PET-OMat-S (machine-learned potential) predicts that Na4HgAs2 (space group R-3m) has a volume of 29.0 Å³ per atom.